Simulation summary

- M'-YTaO4, (0 1 0) slab, 10.8 Å thick: PBE E_vac − E_VBM 7.40 eV
- TeSe [P2, no. 3], point defect Se(Te)^{0} (next to 1 Se and 1 Te), 24-atom host supercell: HSE06 calculated widest gap in the density of states around EF 0.704 eV, calculated HOMO-LUMO gap 0.704 eV [measured: undoped Se0.5Te0.5 (alloy, P3121): optical gap = 0.75 eV (approximate, nominal composition, optical absorption)]
- Nb2CAs MAX phase, point defect V(Nb)^{0}, 32-atom supercell, elemental reference states: r2SCAN+rVV10 formation enthalpy 3.39 eV
- wurtzite BP [P63mc], (10-10) surface, 13.9 Å film: HSEsol conduction band minimum below the vacuum level 4.23 eV
- ZnTa2O6 [C2], (001) surface, 5.8 Å film: PBEsol average nearest-neighbor distance ⟨dNN⟩ 1.851 Å, slab thickness d between the centres of the outermost atoms 5.769 Å, shortest interatomic distance 1.781 Å
- B2PAs [P-4m2], neutral H interstitial, 32-atom cell: r2SCAN max. displacement of host atoms 0.475 Å
- marcasite-type NiAs2, (0 1 0) slab, 14.4 Å thick: PBE density of states N(E) averaged over approximately EF ± 0.2 eV 0.423 states/eV per atom
- fluorite-type LaH2, (1 1 0) slab, 9.9 Å thick: PBE (remark: doubtful: it includes the strain energy of another functional's geometry) surface energy 0.85 J m⁻²
- Li2AgSn [Fm-3m, no. 225], point defect V(Ag)^{0}, 32-atom host supercell: PBEsol density of states N(E) averaged over approximately EF ± 0.4 eV 0.313 states/eV per atom
- HfGa2-type TiAl2, point defect C(i)^{0}, 24-atom cell, Al-rich growth conditions: SCAN (remark: doubtful: it includes the strain energy of another functional's geometry) formation enthalpy 0.01 eV
- delta-Pd2Al3, point defect Ni(Pd), 1 of 12 replaced: SevenNet-l3i5 (machine-learned potential) energy of substitution 0.52 eV
- Ag6ZnIn [P4/mmm, no. 123], point defect Zn(In)^{0}, 32-atom host supercell: PBE average displacement of first-nearest-neighbor atoms away from the defect site -0.050 Å, max. displacement of host atoms 0.068 Å
- ordered Sn0.125Si0.875C [Pm, no. 6], point defect C(i)^{0}, 32-atom supercell, elemental reference states: PBE+D3 (remark: doubtful: it includes the strain energy of another functional's geometry) formation enthalpy 4.92 eV
- HfZrN2 [P4/mmm], neutral Zr vacancy, under +1% of biaxial strain in the (001) plane, 32-atom cell, from the pure elements: r2SCAN+rVV10 (remark: doubtful) formation enthalpy 2.77 eV
- Heusler CuAuZn2 [Fm-3m, no. 225]: PBE density of states N(E) averaged over approximately EF ± 0.4 eV 0.247 states/eV per atom, directionally averaged bare plasma frequency 9.054 eV, mean ρ0 × λ over crystal directions 8.207 10⁻¹⁶ Ω m²
- 1T-HfS2, nanosheet, 1L: LDA reciprocal of the direction-averaged inverse hole effective mass 0.233 m_e